Simulation summary

Formula & System & Theory & Quadrupole coupling eQVzz/h of ¹⁷O [MHz] & Net spin on the atom (in its Voronoi cell) [electrons] \\
\hline
baddeleyite-type HfO$_{2}$ & Ti-S pair (Ti$_\text{Hf}$–S$_\text{O}$), charge -1, spin 1/2, on the O site with 3 Hf at a mean 2.08 Å, about C1 symmetry, nucleus: O with 1 Ti at 2.12 Å and 3 Hf at 2.14 to 2.25 Å, 2.12 Å from the atom with the most spin & r2SCAN on HSE06 geometries & -0.77 & 0.018 \\